Calculated properties

r²SCAN gives Ge₃SiO₈ (Cmmm, No. 65) (temperature: 300) a lattice thermal conductivity in its best direction at 300 K by the Boltzmann equation in r2SCAN of 47.54 W/(m K), a mean lattice thermal conductivity with one isotope of each element at 300 K by the Boltzmann equation in r2SCAN of 41.19 W/(m K), a share of the heat-carrying phonons' scattering that is by four-phonon collisions at 300 K by the Boltzmann equation in r2SCAN of 2.4 %, a free path beyond which half of the heat is carried at 300 K by the Boltzmann equation in r2SCAN of 72.2 nm, a lattice thermal conductivity along a at 300 K by the Boltzmann equation in r2SCAN of 36.97 W/(m K) and a lattice thermal conductivity along b at 300 K by the Boltzmann equation in r2SCAN of 33.53 W/(m K).

r²SCAN predicts that NaGeB₃ (R3̄m, No. 166) has a formation energy of -0.10 eV per atom.

r²SCAN predicts that RuIr2O6 (P42/mnm) has a volume of 10.6 Å³ per atom.

r²SCAN predicts that Ga2GeO5 (P-1) has a density of 5.74 g/cm³, an energy above competing phases of 12 meV/atom and a cohesive energy of 4.94 eV/atom. Experimentally, Ga2GeO5 (Pnnm) has a density of 4.98 g/cm³.

PBEsol gives Y₂LaCaTe₄ (P4/mmm, No. 123) a bulk modulus of 60 GPa.

HSE06 gives AlMgKP₂ (P2/m, No. 10) a calculated band gap of 2.09 eV.

a photodiode's simulation (drift-diffusion, with HSE06's gap and AMSET on r2SCAN's bands) gives MgCa₄S₅ (I4/m, No. 87) (wavelength: 248, thickness: 2000, diameter: 50, bias: 3, gap: HSE06, bands: semilocal) a photodiode bandwidth of 1.68 GHz, a quantum efficiency at 248 nm of 100 %, a bandwidth-efficiency product of 1.68 GHz and a saturation current density of 224.0 A/cm².

G₀W₀@r2SCAN gives Ag₂SeS (P4̄m2, No. 115) an inelastic mean free path of electrons at 5 eV by G0W0 of 2.9 nm, a lifetime of holes at 2 eV by G0W0 of 1.4 fs and an inelastic mean free path of holes at 2 eV by G0W0 of 0.7 nm.

r²SCAN predicts that Cr3Co2SiN (Fd-3m) has a bulk modulus of 200 GPa.

LDA gives Sn₆CaBa (P4/mmm, No. 123) a magnetic moment of 0.00 μB per atom.

HSE06 predicts that NaBiO3 (R3c) has a calculated least direct gap of 1.42 eV, a calculated band gap with spin-orbit coupling of 1.44 eV, a density of 7.16 g/cm³ and an energy above competing phases of 63 meV/atom. Experiment gives NaBiO3 (R-3) a band gap of 2.53 eV and a density of 6.5 g/cm³ (given as relative density).

r²SCAN gives Ta₃Zr₂C₄O (R3̄m, No. 166) a logarithmic mean energy of the phonons that couple in r2SCAN of 22.3 meV, a London penetration depth without defects in r2SCAN of 46 nm, a coherence length without defects in r2SCAN of 29 nm, a spread of the superconducting gap over the Fermi surface in r2SCAN of 33 % and a product of λ and the phonons' mean square energy in r2SCAN of 1298 meV².

G₀W₀@r2SCAN, with spin-orbit coupling where it matters, averaged at 300 K, over all directions gives Sc₂TlPS₂ (P3̄m1, No. 164) (start: r²SCAN, carriers: electrons) a mean electron mass by G0W0 of 0.38 mₑ.

r²SCAN gives the (011̄8) face of Sc₂B₂Se (R3̄m, No. 166) a work function of 4.18 eV.

r²SCAN predicts that MoPb₂O₄ (P4̄, No. 81) has a volume of 16.4 Å³ per atom.

LDA predicts that LaOTe (P4/nmm, No. 129) has a density of 7.14 g/cm³, an energy above competing phases of 161 meV/atom and a states at Fermi level of 0.93 per eV per atom.

r2SCAN+rVV10 predicts that SnC₂H₆F₂ (P2₁/c, No. 14) has a quadrupole splitting of ¹¹⁹Sn of 4.97 mm/s.

r²SCAN predicts that the (211) face of Rh₂Ge (Fm3̄m, No. 225) has a surface energy of 1.84 J/m².

HSE06 predicts that Al₄Ga₃Ag₂TlS₁₂ (P2₁, No. 4) has a calculated band gap of 3.60 eV.

Boltzmann equation in r2SCAN gives Al₂Rh₂Ru₂TiZr (P4mm, No. 99) (remark: without scattering by electrons; metallic, and in good metals electrons carry most of the heat; the lattice part leaves out scattering by electrons, so may be too high) a ratio of the best direction's lattice thermal conductivity to the worst's at 300 K by the Boltzmann equation in r2SCAN of 1.05, a lattice thermal conductivity in its worst direction at 300 K by the Boltzmann equation in r2SCAN of 16.48 W/(m K) and a mean lattice thermal conductivity in r2SCAN at 300 K of 17.0 W/(m K).

r²SCAN gives Pd₈YCa₇ (Pmm2, No. 25) a resistivity at 300 K of a square wire 8 nm wide in r2SCAN, with any correction for spin-orbit coupling of 21.6 μΩ cm, a Drude lifetime of the electrons at 300 K of 41.5 fs, a phonon-limited resistivity at 77 K by Ziman's formula in r2SCAN, with any correction for spin-orbit coupling of 2.75 μΩ cm, a plasma energy in r2SCAN of 2.94 eV, a rise of the phonon-limited resistivity with temperature at 300 K in r2SCAN, with any correction for spin-orbit coupling of 0.347 % per K and a ratio of the highest to the lowest resistivity by direction in r2SCAN, with any correction for spin-orbit coupling of 2.91.

r²SCAN gives the (11-2) surface of AlGeO2N (Cc) (remark: may be polar) a surface energy of 1.98 J/m².

r²SCAN predicts that InNb₂Ti₂ (P4/nmm, No. 129) has an energy above competing phases of 23 meV/atom and a states at Fermi level of 1.04 per eV per atom.

r²SCAN predicts that Sr₂Cs₂SbAsO₆ (P3̄, No. 147) has a formation energy of -2.19 eV per atom.

HSE06 predicts that Ag4AsSe4I (I-4) has a calculated band gap of 1.02 eV.

r²SCAN gives TiFeN₂ (R3̄m, No. 166) a density of 5.76 g/cm³, an energy above competing phases of 61 meV/atom, a cohesive energy of 5.73 eV/atom and a states at Fermi level of 0.28 per eV per atom.

r²SCAN gives the (011̄8) face of Al₃Si₂ (R3̄m, No. 166) a work function of 4.11 eV.

r²SCAN gives Ni₃GeTe₂ (P6₃/mmc, No. 194) a phonon-limited resistivity at 300 K of 31.9 μΩ cm.

r2SCAN+rVV10 predicts that Mg₃Sb₂ (P2₁3, No. 198) has a magnetic moment of 0.00 μB per atom.

Boltzmann equation in PET-MAD, on a structure that the potential relaxed and DFT didn't gives Ga₄ZnON₄ (R3m, No. 160) (temperature: 300, grain: 20) a mean lattice thermal conductivity in grains of 20 nm at 300 K by the Boltzmann equation in a learned potential of 12.35 W/(m K).

r²SCAN gives AlZnPt₂GeSi (Pnma, No. 62) a calculated band gap of 0.00 eV.

r2SCAN+rVV10 gives InCu₂SbS₄ (Cm, No. 8) a shear modulus of 21 GPa and a Young's modulus of 57 GPa.